Simulation summary

interstitial H in non-crystalline In-Ge oxide of metal ratio In:Ge = 5:1, charge -1, with H bonded to In at 1.88 Å, In at 1.95 Å, and 2.45 Å from the nearest O by r2SCAN (remark: a learned potential made the glass; this method's wavenumbers just missed their lab check) => wavenumber of the stiffest harmonic H mode 1372 cm^-1, Bader charge of H -0.44 e
interstitial H in amorphous Ga-Sn-Zn oxide (Ga:Sn:Zn = 1:2:4), charge -1, with H bonded to Sn at 1.80 Å, Zn at 1.86 Å, and 2.62 Å from the nearest O by r2SCAN (remark: a learned potential made the glass; this method's wavenumbers just missed their lab check) => wavenumber of the stiffest harmonic H mode 1606 cm^-1, Bader charge of H -0.43 e
an O vacancy holding one H in amorphous In-Al-Zn oxide (In:Al:Zn = 3:1:2), charge +1, with H bonded to In at 1.84 Å, In at 1.93 Å, and 2.62 Å from the nearest O by r2SCAN (remark: a learned potential made the glass; this method's wavenumbers just missed their lab check) => wavenumber of the stiffest harmonic H mode 1560 cm^-1, Bader charge of H -0.44 e
an O vacancy holding one H in amorphous In-Si oxide (In:Si = 5:1), charge -1, with H bonded to In at 1.97 Å, In at 2.01 Å, and 2.54 Å from the nearest O by r2SCAN (remark: a learned potential made the glass; this method's wavenumbers just missed their lab check) => wavenumber of the stiffest harmonic H mode 1132 cm^-1, Bader charge of H -0.50 e
an O vacancy holding one H in amorphous Sn-Zn oxide (Sn:Zn = 2:1), charge -1, with H bonded to Zn at 1.62 Å, Zn at 1.68 Å, and 2.53 Å from the nearest O by r2SCAN (remark: a learned potential made the glass; this method's wavenumbers just missed their lab check) => wavenumber of the stiffest harmonic H mode 1756 cm^-1, Bader charge of H -0.43 e
V_OH defect (one H inside an O vacancy) in a-In-Ga-Mg-O with In:Ga:Mg = 1:1:1, charge -1, with H bonded to In at 1.76 Å, Mg at 2.12 Å, and 2.82 Å from the nearest O by r2SCAN (remark: a learned potential made the glass; this method's wavenumbers just missed their lab check) => wavenumber of the stiffest harmonic H mode 1665 cm^-1, Bader charge of H -0.49 e
interstitial H in non-crystalline In-Si oxide of metal ratio In:Si = 14:1, charge -1, with H bonded to In at 1.74 Å, and 2.42 Å from the nearest O by r2SCAN (remark: a learned potential made the glass; this method's wavenumbers just missed their lab check) => wavenumber of the stiffest harmonic H mode 1685 cm^-1, Bader charge of H -0.38 e
H_i in amorphous SnO₂, charge -1, with H bonded to Sn at 1.83 Å, Sn at 1.84 Å, and 2.41 Å from the nearest O by r2SCAN (remark: a learned potential made the glass; this method's wavenumbers just missed their lab check) => wavenumber of the stiffest harmonic H mode 1699 cm^-1, Bader charge of H -0.40 e
interstitial H in non-crystalline In-Sn oxide of metal ratio In:Sn = 9:1, charge -1, with H bonded to In at 1.87 Å, In at 2.30 Å, and 2.48 Å from the nearest O by r2SCAN (remark: a learned potential made the glass; this method's wavenumbers just missed their lab check) => wavenumber of the stiffest harmonic H mode 1304 cm^-1, Bader charge of H -0.46 e
O vacancy capturing one H in amorphous In-Ta-O (In:Ta = 5:1), charge +1, with H bonded to In at 1.75 Å, In at 2.44 Å, and 2.75 Å from the nearest O by r2SCAN (remark: a learned potential made the glass; this method's wavenumbers just missed their lab check) => wavenumber of the stiffest harmonic H mode 1639 cm^-1, Bader charge of H -0.39 e
interstitial H in non-crystalline In-Y oxide of metal ratio In:Y = 5:1, charge -1, with H bonded to In at 1.88 Å, In at 1.89 Å, and 2.50 Å from the nearest O by r2SCAN (remark: a learned potential made the glass; this method's wavenumbers just missed their lab check) => wavenumber of the stiffest harmonic H mode 1486 cm^-1, Bader charge of H -0.45 e
interstitial H in non-crystalline In-Hf oxide of metal ratio In:Hf = 5:1, charge -1, with H bonded to In at 1.81 Å, In at 1.82 Å, and 2.37 Å from the nearest O by r2SCAN (remark: a learned potential made the glass; this method's wavenumbers just missed their lab check) => wavenumber of the stiffest harmonic H mode 1934 cm^-1, Bader charge of H -0.45 e
hydrogen interstitial defect in amorphous In-Si-Zn oxide of metal composition In:Si:Zn = 3:1:2, charge -1, with H bonded to In at 1.85 Å, In at 2.27 Å, and 2.66 Å from the nearest O by r2SCAN (remark: a learned potential made the glass; this method's wavenumbers just missed their lab check) => wavenumber of the stiffest harmonic H mode 1298 cm^-1, Bader charge of H -0.44 e
hydrogen interstitial defect in amorphous In-Ga-Zn oxide of metal composition In:Ga:Zn = 10:1:1, charge -1, with H bonded to In at 1.74 Å, Zn at 2.19 Å, and 2.75 Å from the nearest O by r2SCAN (remark: a learned potential made the glass; this method's wavenumbers just missed their lab check) => wavenumber of the stiffest harmonic H mode 1657 cm^-1, Bader charge of H -0.37 e
interstitial H in non-crystalline In-Ti oxide of metal ratio In:Ti = 5:1, charge -1, with H bonded to In at 1.82 Å, In at 1.92 Å, and 2.35 Å from the nearest O by r2SCAN (remark: a learned potential made the glass; this method's wavenumbers just missed their lab check) => wavenumber of the stiffest harmonic H mode 1614 cm^-1, Bader charge of H -0.41 e
V_OH defect (one H inside an O vacancy) in a-In-Mg-Zn-O with In:Mg:Zn = 3:1:2, charge +1, with H bonded to In at 1.94 Å, In at 2.11 Å, and 2.72 Å from the nearest O by r2SCAN (remark: a learned potential made the glass; this method's wavenumbers just missed their lab check) => wavenumber of the stiffest harmonic H mode 1071 cm^-1, Bader charge of H -0.45 e